First-principles data

r2SCAN+rVV10 gives N2O adsorbed on bare monoclinic HfO2(001) (coverage 0.95 per nm², intact) (remark: the surface is metastable, as it has a lower form) an adsorbate net charge from Bader analysis of -0.65 e and a vacuum level shift ΔE_vac due to adsorption of 0.24 eV. rev-vdW-DF2 predicts that Co(CH3N(CH3)CH2CHN(CH3)CH3) adsorbed on Co/Si-terminated CoSi2(110) has a q_ads (Bader) of -0.47 e, an adsorption-induced work function change at a coverage of one adsorbate per 1.21 nm² of -1.48 eV and a largest harmonic frequency of the adsorbed species of 3036 1/cm. rev-vdW-DF2 gives Ru(dmpd)2 adsorbed on Ru(10-15) precovered with 5.9 O per nm² (1.69 nm² cell, dmpd: 2,4-dimethylpentadienyl) (remark: the layer rearranges into a higher form than its reference, and a lower one may exist; the search may have missed a lower arrangement of the layer) a q_ads (Bader) of -0.27 e, a work function shift upon adsorption of -1.36 eV and a largest harmonic frequency of the adsorbed species of 3110 1/cm. r2SCAN+rVV10 gives aniline adsorbed on fluorinated α-Al2O3(0001), with 5.1 terminal F and 5.1 bridging F per nm² (molecular adsorption, coverage 0.73 nm⁻²) an adsorbate net charge from Bader analysis of 0.07 e and a vacuum level shift ΔE_vac due to adsorption of -1.40 eV.